DFT results

We ran GGA-PBEsol on Mo₄Ti₃ (space group No. 139) and found that its lowest optical phonon at the zone centre (negative if imaginary) is 75.49 cm⁻¹.
We ran r²SCAN on GeSnSTe (space group No. 123) (at 6 GPa) and found that its change in volume is -8.919 %.
When Ge₃Si₃N₈ (space group No. 146) (under uniaxial strain of +3% in the [0001] direction) is calculated with GGA-PBEsol, the electron effective mass is 0.32 m_e.
We ran GGA-PBEsol on Ga₂B₃N₃P₂ (space group No. 119) and found that its density of states within about 0.2 eV of the Fermi level is 0.260 states/eV per atom.
When As₂STe₂ (space group No. 10) is calculated with SevenNet-0+D3(BJ) (machine-learned potential), the volume is 25.4 Å³/atom.
We ran optB88-vdW on Al2TeS (space group P4/mmm) and found that its density of states within about 0.2 eV of the Fermi level is 0.352 states/eV per atom and its mean Fermi velocity is 8.475 10⁵ m/s.
We ran BEEF-vdW on In2CoSn (space group F-43m) and found that its density of states within about 0.2 eV of the Fermi level is 1.179 states/eV per atom and its mean Fermi velocity is 3.595 10⁵ m/s.
When Hf2VTe6 (space group C2/m) is calculated with optB88-vdW, the density of states within about 0.2 eV of the Fermi level is 0.634 states/eV per atom, the spin polarisation near the Fermi level is 68.32 % and the largest spin moment on one atom is 1.875 μB.
We ran r²SCAN on Sn₃Sb₄ (space group No. 215) (at 2 GPa) and found that its lattice constant a is 6.144 Å, its density is 6.036 g/cm³ and its mean distance to the nearest neighbour is 2.833 Å.
When Zr₈C₄S (space group No. 115) is calculated with TM, the density of states within about 0.4 eV of the Fermi level is 0.485 states/eV per atom.
When Ta₂Mn₂CSi₂ (space group No. 139) is calculated with HSE (remark: doubtful), the formation energy is -0.16 eV/atom.
When MoRaF₆ (space group No. 166) is calculated with LMBJ, the magnetic moment is 0.25 μB/atom.
When Cu8Ti3 (space group C2/m) is calculated with EAM (force field), the bulk modulus is 87 GPa.
We ran GGA-PBEsol on In₂NSb (space group No. 156) and found that its density of states within about 0.2 eV of the Fermi level is 0.371 states/eV per atom.
When FePd4Au (space group Pmmm) (spins 90° spiral) is calculated with HSE, the calculated band gap is 0.00 eV.
When CrTa₃Zr₂ (space group No. 166) (under uniaxial strain of +1.2% in the [11̄00] direction) is calculated with GGA-PBEsol, the density of states within about 0.2 eV of the Fermi level is 1.513 states/eV per atom, the energy relative to the unstrained cell is 1.041 meV/atom and the uniaxial stress, positive in tension is 1.708 GPa.
When GaSe2 (space group P1) (+2.4% uniaxial strain along [100], other dimensions held) is calculated with GGA-PBEsol, the hole mass (harmonic mean over directions) is 1.489 m_e, the energy relative to the unstrained cell is 3.109 meV/atom and the uniaxial stress, positive in tension is 1.913 GPa.
We ran MACE-MPA-0 (machine-learned potential) on BaTiSe3 (space group P4mm) and found that its volume is 26.6 Å³/atom.
We ran TM on SnCuZr (space group No. 62) and found that its volume is 18.3 Å³/atom.
When C22H12S4 (space group P-1) (at 4 GPa) is calculated with r²SCAN+D3(BJ) (remark: doubtful: the cell isn't fully relaxed), the hole mass (harmonic mean over directions) is 3.355 m_e.
We ran HSE06+D3(BJ) on Sn₃TaSSe₇ (space group No. 156) and found that its volume is 23.1 Å³/atom.
When MgNb₄C₂As (space group No. 187) is calculated with r²SCAN, the volume is 15.3 Å³/atom.
When MoZrS₄ (space group No. 12) is calculated with rev-vdW-DF2, the formation energy is -1.15 eV/atom.
When SnZnO₂ (space group No. 74) is calculated with r²SCAN+D3(BJ), the electron effective mass is 0.26 m_e.
We ran GGA-PBEsol on MnScF₅ (space group No. 15) and found that its volume is 14.1 Å³/atom.
We ran r²SCAN on CoTa (space group No. 71) and found that its density of states within about 0.2 eV of the Fermi level is 0.697 states/eV per atom, its shear modulus (Hill average) is 86.79 GPa, its Young's modulus (Hill average) is 233.1 GPa, its energy relative to the Pnma structure is 50.26 meV/atom, its Poisson's ratio (Hill average) is 0.343 and its longitudinal speed of sound in a polycrystal is 5.081 km/s.
We ran rev-vdW-DF2 on SnP₄S₇ (space group No. 164) and found that its formation energy is -0.11 eV/atom.
We ran PET-OMat-S (machine-learned potential) on CoRuAcO₆ (space group No. 149) (remark: without LO-TO splitting) and found that its highest zone-center phonon is 664 cm-1.
When Cd₃Be₃SeTe₅ (space group No. 156) is calculated with MACE-MPA-0 (machine-learned potential), the shear modulus (Hill average) is 19.13 GPa, the Young's modulus (Hill average) is 50.74 GPa, the elastic constant C11 is 73.68 GPa, the elastic constant C12 is 33.98 GPa, the elastic constant C13 is 29.86 GPa and the elastic constant C33 is 107.3 GPa.
When Ag₃Dy₃Si₂Ge (space group No. 189) is calculated with PET-OMat-S (machine-learned potential) (remark: without LO-TO splitting), the highest zone-center phonon is 279 cm-1.
We ran GGA-PBEsol on CdMgSe₂ (space group No. 187) and found that its shear modulus (Hill average) is 15.11 GPa, its Young's modulus (Hill average) is 41.47 GPa, its elastic constant C11 is 76.59 GPa, its elastic constant C12 is 59.93 GPa, its elastic constant C13 is 33.66 GPa and its elastic constant C33 is 82.05 GPa.
We ran TASK on PbZn5Se2Te4 (space group P3m1) (on the lattice of HgZn5Se2Te4) and found that its calculated band gap is 1.64 eV.